DFT results

crystal & system & method & remark & result \\
\hline
a-In–Ga–Zn–O with cation ratio In:Ga:Zn = 1:3:2 & O atom (neighbours Ga at 1.97 Å (which has 5 O), Ga at 2.01 Å (4 O), Zn at 2.03 Å (5 O), In at 2.14 Å (6 O); 2.66 Å from the defect) at an O vacancy (charge +1; the missing O was bonded to 1 In and 2 Ga; nearest metals Ga at 1.8 Å, Ga at 1.8 Å, In at 2.5 Å, Ga at 3.0 Å and Zn at 3.2 Å) & DFT (r2SCAN) & a learned potential made the glass; this form is never the stable one in HSE06 & atomic s spin population ρ$_{s}$ in the PAW sphere 0.004 electrons; on-site p spin magnetisation within the PAW radius 0.049 electrons \\
reaction in which water breaks the Si-F bond of aqueous Si(OH)$_{2}$F-F & associative pathway in pure water, 3 extra explicit H2O & r2SCAN-D4/SMD//B3LYP-D4 & this method missed its lab check & largest free energy barrier at 25 °C measured from the reactants or any preceding minimum 37.8 kJ/mol; common logarithm of the transition-state theory (TST) rate per bond per second in pure water at 25 °C 6.2 \\